Calculated properties

Within rVV10, PtS₆F₂ [C2/m] is found to have an enthalpy of formation of -0.54 eV atom⁻¹. intermetallic YZrCu₂Sn₂ [P6̄m2] was studied in PET-MAD-S 1.6 (machine-learned potential) (remark: without LO-TO splitting), where its maximum zone-center phonon frequency (no LO-TO splitting) equals 217 cm⁻¹. cesium sodium cadmium sulfide (CsNaCdS₂) [I4̄m2] was studied in mBEEF, where its enthalpy of formation equals -1.13 eV atom⁻¹. Within RPA@r2SCAN, potassium scandium sulfide (KScS₂) [R3̄m] is found to have an enthalpy of formation of -2.10 eV atom⁻¹. tin silicide (Sn₂Si₃) [Imm2] (at p = 6 GPa) was studied in PBEsol, where its average volume per atom equals 23.4 A^3/atom. Within TM, intermetallic Y₃NiZn₂Al₃ [P6̄2m] is found to have an average DOS within approximately ±0.2 eV of the Fermi level of 0.647 states/eV per atom. intermetallic Hf₃Ru₆In₂Ga [Immm] was studied in MACE-MPA-0 (machine-learned potential), where its polycrystalline transverse sound velocity equals 2.806 km/s and its ΘD (elastic) equals 366.9 K. Within r2SCAN, SnSiO₄ [I4̄] (at p = 2.5 GPa) is found to have a lowest Γ-point phonon frequency excluding acoustic modes (imaginary reported as negative) of 137.1 cm⁻¹. Within r2SCAN, magnesium cadmium zinc telluride (Mg₂Cd₂ZnTe₅) [I4̄m2] is found to have a lowest Γ-point phonon frequency excluding acoustic modes (imaginary reported as negative) of 31.59 cm⁻¹, an average lattice thermal conductivity at 300 K of 4.539 W/m·K, an in-plane (⊥ c) lattice thermal conductivity at 300 K of 5.200 W/m·K and a direction-averaged lattice contribution to the thermal conductivity at 300 K with every element isotopically pure of 4.649 W/m·K. CsScO2 [P4/nmm] was studied in PET-OMAD-S (machine-learned potential), where its C44 equals 23.01 GPa, its polycrystalline Poisson's ratio ν (Hill average) equals 0.250, its longitudinal sound velocity vl (polycrystalline) equals 3.849 km/s, its polycrystalline transverse sound velocity equals 2.221 km/s and its ΘD (elastic) equals 275.6 K. Within HISS, potassium gold hydride (K₂AuH₅) [I4mm] is found to have a calculated Eg of 2.83 eV. Ca₂Cu₄Te₃Se [Cm] (at p = 6 GPa) was studied in SevenNet-l3i5 (machine-learned potential), where its lowest Γ-point phonon frequency excluding acoustic modes (imaginary reported as negative) equals 34.85 cm⁻¹. Within LDA, molybdenum vanadium sulfide (MoV₂S₆) [R3̄] is found to have an average volume per atom of 15.9 A^3/atom. Sr₃Ca₅N₄Se [Cm] was studied in r2SCAN+D3(BJ)-ATM, where its average volume per atom equals 24.1 A^3/atom. TiSiC2 [R3m] (+1% uniaxial strain along [0001], other dimensions held) was studied in PBEsol, where its ΔE vs. the undeformed cell equals 1.219 meV per atom and its uniaxial tensile stress (negative in compression) equals 3.659 GPa. hafnium tantalum aluminum carbide (Hf₂TaAlC₄) [Pmmm] was studied in SevenNet-l3i5 (machine-learned potential), where its enthalpy of formation equals -0.53 eV atom⁻¹.